Computed values

1. titanium disilicide (space group Fddd), Ca diffusion by exchange with a vacancy, on the Si sublattice, in a pair with one Si vacancy, cell setting with a < b < c: optB86b-vdW on r²SCAN geometries (remark: not checked against measurements; activation energies built on it missed their lab check) migration barrier (along [1-10]) 1.70 eV, upper bound on the migration barrier (in all three dimensions) 1.70 eV, top of the highest hop in which the guest moves (above the lowest guest-vacancy pair) 1.65 eV
2. bilayer of GaSe-type Ga2SSe (S-Ga-Ga-Se from the bottom) on GaS midway between AbbA BaaB and AbbA CbbC stacking, registry given bottom first, anions in caps, strained to a shared lattice constant a: optB86b-vdW (remark: not checked against measurements; sensitive to the choice of valence shells) energy relative to AbbA BaaB stacking 13.20 meV per unit cell, interlayer spacing between the facing atomic planes 3.231 Å
3. gaseous InMe2(OH2), name: aquadimethylindium: binary-encounter-Bethe (BEB) theory on G0W0 levels//ωB97X-D3(BJ) (remark: not checked against measurements) electron-impact ionization rate coefficient (Maxwellian electrons, kT = 2 eV) 1.1e-15 m³/s, electron-impact ionization rate coefficient (Maxwellian electrons, kT = 3 eV) 5.5e-15 m³/s, electron-impact ionization rate coefficient (Maxwellian electrons, kT = 5 eV) 2.6e-14 m³/s, electron-impact ionization rate coefficient (Maxwellian electrons, kT = 10 eV) 1.1e-13 m³/s
4. Re on Ti's site in amorphous Ti47N33O20, mean over sites: DFT (r2SCAN) (remark: not checked against measurements; a learned potential made the glass) substitution energy (against bulk Re and bulk Ti) 3.79 eV
5. amorphous oxide of In and Ga in the atomic ratio 2:1, O atom (neighbours Ga at 1.87 Å (which has 4 O), Ga at 1.88 Å (4 O), In at 2.15 Å (5 O); 1.97 Å from the defect) at an O vacancy (charge 0; the missing O was bonded to 3 In and 1 Ga; nearest metals In at 1.7 Å, In at 2.0 Å, Ga at 2.2 Å, In at 2.7 Å and Ga at 3.3 Å), spectrum broadened by 1 eV, photon energies calibrated using the experimental ZnO peak: r²SCAN with a full core hole (remark: not checked against measurements; a learned potential made the glass; includes a lasting rearrangement of the glass) peak cross-section of the O K-edge absorption (1st of 2 peaks) 1.46 Mb, peak cross-section of the O K-edge absorption (2nd of 2 peaks) 0.60 Mb
6. gas-phase dissociation ScCl2(OtBu)⁻ → ScCl(OtBu) + Cl⁻: ωB97M-V//ωB97X-D3(BJ) (remark: not checked against measurements) dissociation energy at 0 K 2.91 eV
7. amorphous oxide of In and Ga in the atomic ratio 1:5, O atom (bonded to 3 Ga; 2.82 Å from the defect) at an O vacancy holding one H (charge -1; as H on metal; the missing O was bonded to 1 In and 2 Ga; nearest metals Ga at 1.3 Å, Ga at 2.0 Å, In at 2.2 Å, Ga at 3.5 Å and Ga at 3.6 Å): HSE06 on r²SCAN geometries (remark: such values missed their lab check; a learned potential made the glass; metals trap two of the electrons, and in HSE06 such forms are almost never as stable as charge +1) quadrupole coupling C_Q of ¹⁷O 7.22 MHz
8. loss of one H atom from adsorbed CH₃CH₂I to the Ru(0001) surface, leaving CH₂CH₂I* and H*, at an iodine precoverage of 4.9 atoms per nm², 1.02 nm² of surface per periodic cell: optB88-vdW//rev-vdW-DF2 (remark: not checked against measurements; an adsorbed state may be short-lived) reaction energy (each species adsorbed separately) 0.59 eV
9. bare W(110), band of the W-O stretch of O bonded to C and W (mixed with the symmetric W-C stretch of C bonded to Mo, O and three W; 2 modes per cell) at the reacting site after the step Mo(CO)6 → Mo(CO)5* + CO*, 1.1 nm² cell: rev-vdW-DF2 (remark: such values missed their lab check in r2SCAN+rVV10; the product may have lower forms) harmonic wavenumber (intensity-weighted mean) 356 cm-1
10. bare (10-10) surface of AlN, ordered monolayer of the carboxylic acid C7HF5O2 (R-COOH → RCOO* + H*, R = pentafluorophenyl, H* on a surface anion), areal density 2.59 nm⁻², 2-molecule supercell: rev-vdW-DF2 (remark: not checked against measurements) reaction energy per molecule (from the uncoated surface and the gas, negative if favourable) -4.85 eV, reaction energy per area (from the uncoated surface and the gas, negative if favourable) -12.6 eV/nm²
11. iridium (space group Fm-3m), randomly distributed substitutional Ti on Ir sites, defect-to-lattice-site ratio 12.0:100, frozen ions, orientationally averaged: LDA + Kubo-Greenwood on PBEsol geometries (remark: spin-orbit coupling, which is left out, would probably raise it) residual resistivity 38.0 μΩ cm, residual resistivity per defect concentration 3.2 μΩ cm per % of sites
12. polar orthorhombic hafnium oxide (space group Pca2₁), complex of a Zr substitutional on Hf and a N substitutional on O (ZrHf–NO), charge +3, at a 3-fold site of O, C1 symmetry, local vibrational mode: the highest of 2, mainly a stretch of O-N: HSE06 at r²SCAN's lattice (remark: its lab check passed, but had no case like this) harmonic wavenumber 1002 cm-1
13. an extra Ni atom in amorphous Zn2SiO4, charge -1, Fermi level at mid-gap, mean over cells' lowest sites: DD-PBE0 on r²SCAN geometries (remark: not checked against measurements; a learned potential made the glass) solution energy (against a free Ni atom) -0.18 eV
14. intermediate formed when H₂O₂ oxidizes the Si-Ge bond of the SiGe model cluster Si(GeH₃)(OH)₂-GeH₃ in water, 4 further explicit waters, etchant at 1 mol/L, multistep oxidation; at this point: adduct: B3LYP-D4/C-PCM Si-Ge distance (bond to the leaving group) 2.424 Å
15. monoclinic zirconia (space group P2₁/c), complex of a La substitutional on Zr and a C substitutional on O (LaZr–CO), charge 0, at a 4-fold site of O, C1 symmetry, local vibrational mode: the highest of 2, mainly a stretch of O-C: DFT (r2SCAN) (remark: its lab check passed, but had no case like this) harmonic wavenumber 1051 cm-1, harmonic wavenumber (¹³C in place of ¹²C at the defect's C) 1028 cm-1, harmonic wavenumber (¹⁸O in place of ¹⁶O at an O 1.40 Å from the defect's C) 1027 cm-1
16. a shorted capacitor of polar (Pca21) ZrO2 (001) between Ru(0001) electrodes, 8 cation planes thick, hcp Ru strained to fit the film, abrupt single-domain model, polarization counted from cubic fluorite, polarized from bottom to top, with one O moved from the film's outermost layer into the electrode at the top interface, one per 80 Å², neutral cell: PBEsol on r²SCAN+rVV10 geometries (remark: the same calculation in r2SCAN+rVV10 missed its lab check; the electrode is strained by up to 5.5%; includes a slide or shear of the stack) energy to move that O into the electrode 3.99 eV